Computed values

## OsLi₆N₄ in P4₂/nmc, no. 137
r2SCAN results
splitting between the top valence band and the next same-spin band: 0.00 eV

## Cu₂BaRb₂H₆ in C2/m, no. 12
r²SCAN shifted to the HSE06 gap results
principal refractive index at 589 nm (46° from a): 1.98
n_b(589 nm): 2.04
refractive index (589 nm, 23° from c): 2.06

## Mg5Pd3Ag in P63/mcm
r2SCAN results
imaginary part of the dielectric constant due to interband transitions at 3 eV: 6.7
imaginary part of the dielectric constant due to interband transitions at 5 eV: 3.3

## LaYb₄O₁₀B₃ in Cm, no. 8
r2SCAN results
average volume per atom: 13.0 Å³/atom

## SrMg5Ir2 in Immm
r2SCAN results
remark: metallic, and in good metals electrons carry most of the heat
bulk modulus divided by modulus of rigidity: 1.79
longitudinal wave velocity: 4.11 km s⁻¹
v_t: 2.32 km s⁻¹
Debye velocity: 2.58 km s⁻¹
Debye characteristic temperature: 274 K
glass limit of κ_lat: 0.62 W/(m·K)

## IrNi₂Zr₅ in I4/mcm, no. 140
r2SCAN results
d_NN(Ni–Ni): 2.37 Å
first-neighbor distance r(Zr–Ni): 2.57 Å
first-neighbor distance r(Zr–Ir): 2.80 Å

## Ga₂ScNaCl₆ in P2₁/c, no. 14
r²SCAN+rVV10 results
Na-site V_zz: 0.25 ×10²¹ V/m²
Na quadrupolar asymmetry parameter η_Q: 0.15
magnitude of e²qQ/h at the Na site: 0.629 MHz
highest-frequency Na NQR line: 0.316 MHz
Sc-site V_zz: -0.44 ×10²¹ V/m²
Sc quadrupolar asymmetry parameter η_Q: 0.67

## Ta₄MnBa₃O₁₅ in P4/mbm, no. 127
r²SCAN+U results
net spin moment: 0.00 μ_B/atom